When the reaction O-H* + SiH4 → O-SiH3* + H2 on SiOCH, modeled as methylated amorphous SiO2 with 2.8 Si-CH3 and 1.4 OH per nm² (1.45 nm² cell, gas at 10 Pa) is calculated with transition-state theory on rev-vdW-DF2//r2SCAN+rVV10 (remark: this method missed its lab check on sticking probabilities; one patch of a glass that a learned potential made; the slab may have a lower form), the log10(r_net / s⁻¹) per site at 150 °C, competing reactions neglected is -14.0, the log10(r_net / s⁻¹) per site at 250 °C, competing reactions neglected is -10.9, the log10(r_net / s⁻¹) per site at 350 °C, competing reactions neglected is -8.8 and the log10(r_net / s⁻¹) per site at 450 °C, competing reactions neglected is -7.3.
When substitutional Sb in diamond-cubic germanium (charge +1) is calculated with r²SCAN, the Sb displacement from the ideal lattice site is 0.01 Å.
When Co_3 on F-terminated Si(100)-(2×1), one F per dimer atom (lowest form found, including any reaction with the surface) is calculated with r2SCAN+rVV10 (remark: this method missed its lab check; an atom lies within the surface; it reacts with the surface, and a lower structure may well be missing), the Eb = [n E_adatom/slab − E_cluster/slab − (n − 1) E_slab]/n is -0.12 eV and the average energy per atom needed to remove all atoms of the cluster from the surface to vacuum as free atoms is 3.67 eV.
We ran r2SCAN+rVV10 on the reaction [C6H5O]* + MoO2Cl2 → Cl* + [C6H5O]MoO2Cl at a full inhibitor layer of phenol (bound by phenol → C6H5O* + H*; 1.7 per nm²) on a-Si3N4 with 4.3 NH2/nm² and 4.3 NH/nm² (1.16 nm² cell) (remark: one patch of a glass that a learned potential made; the slab has a lower form) and found that its Bader atomic charge of the Si atom taking part in the reaction, at the transition state is 3.11 e, its Bader atomic charge of the O atom taking part in the reaction, at the transition state is -1.35 e, its Bader atomic charge of the Mo atom taking part in the reaction, at the transition state is 2.53 e and its Bader atomic charge of the Cl atom taking part in the reaction, at the transition state is -0.73 e.
When gaseous BCl2(OiPr) (name: dichloro(isopropoxy)borane) is calculated with r2SCAN-D4//ωB97X-D3(BJ) (remark: not checked against measurements), the IE_v is 10.38 eV and the adiabatic ionisation energy is 10.04 eV.
We ran scalar-relativistic ωB97M-V on a free pair of neutral boron and titanium atoms (lowest electronic state found, spin-unrestricted) (remark: unlike r2SCAN's) and found that its net unpaired electron count at an internuclear distance of 0.15 Å is 1 and its net unpaired electron count at an internuclear distance of 0.2 Å is 1.
When Zn at the coincidence interface of Cu(111) with two sheets of graphene (one solute atom per 0.66 nm², matched at 12:13 surface cells, rotated by 16.1°, graphene strained by -1.5% and -1.5%) is calculated with r2SCAN+rVV10 (remark: not checked against measurements; an idealized interface, with no sites tried inside the graphene), the free-surface segregation energy from a substitutional site in bulk Cu (negative if bound) (solute on the graphene fracture surface) is 1.82 eV.
When SiHFBr2 → SiHBr2 + F (gas phase) is calculated with CCSD(T)//ωB97X-D3(BJ) (remark: not checked against measurements), the ΔE_diss(0 K) is 6.54 eV.
When the gas-phase reaction MoO2F2 → MoO2F + F is calculated with ωB97M(2)//PBE0-D3(BJ), the bond dissociation enthalpy (BDE) at 298 K is 545.2 kJ mol⁻¹.
When the reaction HfI4 → HfI3* + I* at a full inhibitor layer of trimethoxy(propyl)silane (bound by Si(nPr)(OMe)3 → SiC6H15O3* + ½ H2; 1.9 per nm²), less one molecule per cell, on pristine Ru(0001) (1.57 nm² cell, gas at 10 Pa) is calculated with transition-state theory on r2SCAN+rVV10 (remark: not checked against measurements; an unconfirmed saddle; the product can fall back, so it assumes a further step that takes 1 s; with estimated vibrations), the log10(r_net / s⁻¹) per site at 150 °C, competing reactions neglected is -1.0, the log10(r_net / s⁻¹) per site at 250 °C, competing reactions neglected is -0.7 and the log10(r_net / s⁻¹) per site at 350 °C, competing reactions neglected is -0.5.
When an O vacancy near the interface of Al2O3 on cation-terminated In0.5Ga0.5As(001) (0.1 Å into the In0.5Ga0.5As from interface 1, the upper cation-terminated (001) face of In0.5Ga0.5As against Al2O3, total charge 0, reaction: the O vacancy + H2 → 2 H on its cations) is calculated with r²SCAN (remark: one path at one site in one model; an end point may not be fully relaxed; the path dips below its end; only H's modes are counted; not checked against measurements), the ZPE(TS) − ZPE(initial state), H isotope is -0.028 eV, the ΔZPE of the forward barrier for D is -0.020 eV, the ZPE(transition state) − ZPE(final state) for hydrogen is -0.068 eV, the ZPE(transition state) − ZPE(final state) for deuterium is -0.048 eV, the change in reaction energy due to zero-point energy, for hydrogen is 0.040 eV and the zero-point energy contribution to ΔE of reaction, with deuterium is 0.029 eV.
We ran r²SCAN on an O atom (bonded to 3 In and 1 Zn; 2.98 Å from the defect) at an O vacancy holding one H (charge +1; as H on metal; the missing O was bonded to 3 In; nearest metals In at 2.1 Å, In at 2.2 Å, In at 2.4 Å, In at 3.1 Å and In at 3.2 Å) in amorphous 4:2:3 indium-gallium-zinc oxide (remark: not checked against measurements; a learned potential made the glass; without the cell's charged background, about 0.2 eV higher per unit of positive charge; with the core hole its sign may differ) and found that its initial-state oxygen 1s core-electron binding energy minus its mean value in the film without defects is 0.01 eV and its initial-state oxygen 1s core-electron binding energy minus that of the same atom without the defect is 0.22 eV.
When the gas-phase dissociation BEtCl → BEt + Cl is calculated with B2GP-PLYP-D3(BJ)//ωB97X-D3(BJ) (remark: not checked against measurements), the ΔE_diss(0 K) is 4.17 eV.
We ran CCSD(T)//ωB97X-D3(BJ) on the reaction ZrCl2I(g) + e⁻ → ZrCl2⁻(g) + I(g) (remark: not checked against measurements; includes a large, rough spin-orbit shift) and found that its Eth (thermochemical, 0 K) is 2.19 eV.
We ran DD-r2SCAN + one-dimensional multiphonon theory with HSE06 coupling on N on O's site next to a vacancy of O in InGaZnO4 (space group P2/m) (with its cations ordered, on the O site with 2 Ga + 2 Zn neighbours at a mean 1.99 Å and the O site with 2 Ga + 2 Zn neighbours at a mean 2.03 Å, net spin 1 μB at charge 0 and 0 μB at charge -1) (remark: one charge is never the lowest (negative U); such values missed their lab check badly, and real capture can be far faster) and found that its electron capture cross section by direct multiphonon emission at 300 K for the defect in charge state 0 is 5.8e-14 cm².
We ran RPBE//r2SCAN+rVV10 on the reaction ZnEt2 → ZnEt* + Et* (ZnEt2 = diethylzinc) on pristine Mo(110) (1.12 nm² cell) (remark: not checked against measurements) and found that its energy of the adsorbed products relative to the separated reactants is -1.14 eV.
We ran r2SCAN+rVV10 on the reaction Si-O + NH3 → Si-NH2 + H-O of one molecule with one Si-O bond in vitreous Al2SiO5 (at one 1.61 Å bond picked for a low transition state, with the attacked Si bonded to 4 O, and the leaving O to 1 Si and 1 Al at an angle of 122° to the bond, at the transition state) (remark: a learned potential made the glass; other bonds change too; the attacked bond doesn't fully break) and found that its r(Si_attacked–O_leaving) is 1.70 Å, its separation between the Si under attack and the incoming molecule's N is 2.50 Å, its internuclear distance r from the transferred H to the N of the attacking molecule is 1.85 Å and its interatomic distance between the departing O and the migrating H is 0.99 Å.
We ran DD-PBE0 on HSE06 geometries on a vacancy on the Al sublattice in alpha-alumina (space group No. 167) (charge -1, spin 1, about C1 symmetry, nucleus: Al with 6 O at 1.82 to 1.97 Å, 1.93 Å from the atom with the most spin) (remark: the isotropic part lacks core polarization) and found that its isotropic component of the aluminum-27 hyperfine interaction is -11.7 MHz and its axial part b of the aluminum-27 hyperfine interaction (A∥ = A_iso + 2b) is 0.69 MHz.
When rutile TiO2 with 2 Ce for Ti in 8 formula units (one quasi-random cell, stress-free, space group P1) is calculated with HSE06 on r2SCAN+rVV10 geometries (remark: not checked against measurements; the rutile cell is partly reconstructed), the calculated bandgap energy is 3.4 eV.
We ran B3LYP-D4/C-PCM with no outer waters on aqueous C7H7N2⁺ (singlet, protonated at ring N ×2; ligand, in any protonation state: benzimidazole) and found that its maximum harmonic vibrational wavenumber is 3581 cm-1.
We ran rev-vdW-DF2 on N adatom on free-standing monolayer InSe (remark: the same atoms are lower as another defect; not checked against measurements) and found that its binding energy of the free neutral atom to the sheet (positive if bound) is 1.61 eV.
When the reaction Si-Si + HCl → Si-Cl + H-Si of one molecule with one Si-Si bond in hydrogenated amorphous SiC with 42 atomic percent hydrogen (simulated as Si40C44H60) (at one 2.49 Å bond picked for a low product, with the attacked Si bonded to 1 H, 2 C and 1 Si, and the leaving Si to 3 C and 1 Si at angles of 98°, 107° and 135° to the bond) is calculated with r2SCAN+rVV10 (remark: barely checked against measurements; the glass is a bond-switching model; probably about 0.2 eV too low, to judge by coupled cluster on molecules; the highest of 3 saddles), the ΔE‡ (relative to the separated gas molecule and glass) is 2.18 eV and the ETS − E(lowest state of the molecule beside the bond) is 1.89 eV.
We ran PBEsol on the band of the torsion of NH2 bonded to Ga (the 4th highest in wavenumber of 4 such; 2 modes per cell) on GaN(0001) covered by 3/4 ML NH2 + 1/4 ML NH3 at Ga atop sites (1.0 nm² cell) (remark: not checked against measurements; the slab has an unscreened polarization field; less sure, as it couples to atoms that were held; rough, from few k-points) and found that its infrared intensity per cell, sum of the two in-plane polarizations is 770 km/mol.
When the reaction Ru(tmm)(CO)3 → Ru(tmm)(CO)2* + CO* (Ru(tmm)(CO)3 = tricarbonyl(trimethylenemethane)ruthenium) at a full inhibitor layer of acetic acid (bound by AcOH → C2H3O2* + ½ H2; 7.4 per nm²), less one molecule per cell, on pristine W(110) (1.48 nm² cell) is calculated with r2SCAN+rVV10 (remark: not checked against measurements; the inhibitors move aside, over an unknown barrier), the energy of the adsorbed products relative to the separated reactants is -0.33 eV.